SG4 predicts that the lead mercury telluride PbHg$_3$Te$_4$ (space group P$\bar{4}$3m, cubic) has a volume of 37.5 Å³ per atom.